DFT results

Compound; Symmetry; Case; Theory; Remark; Result
amorphous In-Ga-Zn-O (In:Ga:Zn = 1:1:2); -; "Zn atom (bonded to 4 O; 3.21 Å from the defect) at an O vacancy holding two H (charge 0; as two H on metals; the missing O was bonded to 2 In and 2 Zn; nearest metals Zn at 1.8 Å, In at 2.2 Å, In at 2.4 Å, Zn at 2.6 Å and Ga at 3.3 Å)"; LAK on r2SCAN geometries; "such values missed their lab check; a learned potential made the glass"; ⁶⁷Zn NQCC (C_Q) -24.0 MHz
amorphous In-Ga-Zn oxide (In:Ga:Zn = 1:1:4); -; "hydroxyl's O at interstitial H (charge -1; with two electrons trapped on metals)"; r2SCAN ΔSCF; "a learned potential made the glass; most sites may ionize in a larger cell; some sites aren't minima in HSE06; some sites include a lasting rearrangement of the glass; most sites are probably less stable than at charge +1"; 1σ scatter in ΔE_B(O 1s) over 26 sites 0.53 eV
perovskite-type SrZrO₃ in which 1 Sr are replaced by La and 1 Sr by K, per 8 formula units; -; lowest-energy ordering sampled, stress-free Pm structure; r2SCAN+rVV10; not checked against measurements; "La effective coordination number 7.7; maximum deviation of lanthanum from its ideal crystallographic position 0.24 Å; average bond length at the K sites 2.859 Å; shortest nearest-neighbour bond length at K sites 2.650 Å; K effective coordination number 9.1; maximum deviation of potassium from its ideal crystallographic position 0.08 Å"
amorphous In-Ga-Zn-O (In:Ga:Zn = 1:4:1); -; "O atom (bonded to 2 Ga and 1 Zn; 2.80 Å from the defect) at an O vacancy (charge +2; the missing O was bonded to 2 Ga and 1 Zn; nearest metals Zn at 2.0 Å, Ga at 2.4 Å, Ga at 3.0 Å, Zn at 3.5 Å and In at 3.6 Å)"; LAK on r2SCAN geometries; "such values missed their lab check; a learned potential made the glass"; C_Q(¹⁷O) 4.56 MHz
NbC; Fm3̄m, No. 225; Sn in an interstitial position (Snᵢ); r²SCAN; "not checked against measurements; it pushes an atom of C off its site"; solution energy of Sn relative to bulk Sn 11.35 eV
the reaction Si3H8* → SiH3SiHSiH3* + H* on Si-terminated NiSi2(111) precovered with 15.6 Ni per nm²; -; 1.15 nm² cell; harmonic transition-state theory on r2SCAN+rVV10//rev-vdW-DF2; "the same calculation in rev-vdW-DF2 missed its lab check on clean surfaces' barriers; the surface itself rearranges; an adsorbate has partly split; an adsorbed state may be short-lived; the barrier may be far too high, as the path may not begin at the reactant's lowest pose"; log10 of the reverse rate constant in s⁻¹ at 300 °C, per site at unit coverages 10.0
rutile TiO₂; P4₂/mnm, No. 136; substitutional Mn impurity at the Ti site (Mn_Ti), charge +1, spin 2, about C1 symmetry, nucleus: Mn with 6 O at 1.86 to 1.96 Å, part of the defect and with the most spin; HSE06; "not checked against measurements; a lower, rearranged state exists"; "⁵⁵Mn quadrupole coupling constant C_Q 16.6 MHz; quadrupolar asymmetry parameter η_Q 0.17"
amorphous InGaZnO4; -; "O atom (bonded to 1 In, 2 Ga and 1 Zn; 3.19 Å from the defect) at an O vacancy with one H 2.6 Å away (charge -1; as H on metal; the missing O was bonded to 1 In, 1 Ga and 1 Zn; the metals nearest to the vacant site are In at 1.5 Å, Ga at 1.6 Å, Ga at 2.6 Å, Ga at 3.5 Å and Ga at 3.6 Å)"; r²SCAN; "such values missed their lab check; a learned potential made the glass; the structure isn't a minimum in HSE06; metals trap two of the electrons, and in HSE06 such forms are almost never as stable as charge +1"; "C_Q(¹⁷O) -2.04 MHz; η_Q 0.52"
InAlP2 (P-4m2) with C on 3.12% of the In sites (3.4×10²⁰ cm⁻³); -; ordered alloy, periodic array of neutral dopants, at the undoped r2SCAN lattice, site symmetry m, no spin-orbit coupling; TASK on r2SCAN geometries; "not checked against measurements; another form is close in energy, and other methods may prefer it"; "theoretical mean energy of the minority-spin C p level in the gap relative to the VBM 1.63 eV; theoretical lowest energy of the minority-spin C p-like state in the forbidden gap, measured from the valence-band maximum 1.54 eV; theoretical top of the minority-spin C p level in the gap above the valence band edge 1.67 eV; filling fraction of the minority-spin C p state in the bandgap 0.0 %; localisation on C of the minority-spin C p defect level in the gap 37 %"
amorphous In-Ga-Zn-O (In:Ga:Zn = 2:3:1); -; "Zn atom (bonded to 4 O and 1 H; to 5 O without the defect; 1.85 Å from the defect) at interstitial H (charge -1; as H on metal; nearest metals In at 1.8 Å, Zn at 1.9 Å, Ga at 2.3 Å, In at 2.6 Å and In at 3.5 Å)"; HSE06 on r2SCAN geometries; "such values missed their lab check; a learned potential made the glass; usually not the lowest form at this charge; includes a lasting rearrangement of the glass"; ⁶⁷Zn NQCC (C_Q) -19.3 MHz
amorphous oxide of Ga and Zn in the atomic ratio 5:1; -; "O atom (bonded to 2 Ga and 1 Zn; 3.44 Å from the defect) at an O vacancy holding one H (charge -1; as H on metal; the missing O was bonded to 3 Ga and 1 Zn; nearest metals Ga at 1.6 Å, Ga at 1.7 Å, Ga at 2.3 Å, Zn at 2.6 Å and Ga at 3.4 Å)"; LAK on r2SCAN geometries; "such values missed their lab check; a learned potential made the glass; metals trap two of the electrons"; C_Q(¹⁷O) 5.35 MHz
Si(100)-(2×1) with every dimer capped by one OH and one H, the OH groups aligned on one side of the row; -; "S atom (in a molecule with no bond to the surface; bonded to H and C; accepting an H bond from O, donating an H bond to O) of intact adsorbed HexSH, coverage = 0.85/nm2"; PBEsol ΔSCF on r2SCAN+rVV10 geometries; "its lab check passed, but had no case like this; the surface is metastable, as it has a lower form"; S 2p3/2 core ionization energy (relative to the vacuum level of the surface with no adsorbate, calibrated using one experimental peak) 167.90 eV